DFT results

RbAgTiF6 (P312) / r²SCAN / energy required to liberate one F2 molecule 4.70 eV per molecule / first-step weight loss due to F2 release 2.7 %
YNiF7 (P21) / r²SCAN / energy required to liberate one F2 molecule 0.77 eV per molecule / first-step weight loss due to F2 release 6.8 %
BaCoF6 (R-3m) / r²SCAN+U / energy required to liberate one F2 molecule 1.40 eV per molecule / first-step weight loss due to F2 release 6.1 %
CsAg2F7 (Pbcn) / r²SCAN (remark: the crystal is unstable) / energy required to liberate one F2 molecule -0.34 eV per molecule
CaBiF7 (P21) / r²SCAN / energy required to liberate one F2 molecule 1.48 eV per molecule / first-step weight loss due to F2 release 9.9 %
KAg2F7 (C2/c) / r²SCAN / energy required to liberate one F2 molecule 1.08 eV per molecule / first-step weight loss due to F2 release 2.4 %
K2CrF6 (I4/mmm) / r²SCAN+rVV10 (remark: the crystal is unstable) / energy required to liberate one F2 molecule 4.13 eV per molecule
PdZrF6 (R-3) / r²SCAN / energy required to liberate one F2 molecule 4.23 eV per molecule / first-step weight loss due to F2 release 12.2 %
BePdF6 (R-3) / r²SCAN / energy required to liberate one F2 molecule 1.76 eV per molecule / first-step weight loss due to F2 release 8.3 %
AgZnF5 (C2/c) / r²SCAN / energy required to liberate one F2 molecule 1.38 eV per molecule / first-step weight loss due to F2 release 3.5 %
PdTiF8 (C2) / r²SCAN+rVV10 / energy required to liberate one F2 molecule 1.87 eV per molecule / first-step weight loss due to F2 release 6.2 %
orthorhombic bismuth trifluoride / r²SCAN / energy required to liberate one F2 molecule 6.97 eV per molecule / first-step weight loss due to F2 release 21.4 %
SrNiF6 (R-3m) / r²SCAN / energy required to liberate one F2 molecule 2.28 eV per molecule / first-step weight loss due to F2 release 7.3 %
KNiF5 (P2_1) / r²SCAN / energy required to liberate one F2 molecule 0.93 eV per molecule / first-step weight loss due to F2 release 4.9 %
ZnRhF6 (R-3) / r²SCAN / energy required to liberate one F2 molecule 2.70 eV per molecule / first-step weight loss due to F2 release 6.7 %
silver fluoride (P6_3/mmc) / r²SCAN / energy required to liberate one F2 molecule 4.06 eV per molecule / first-step weight loss due to F2 release 3.7 %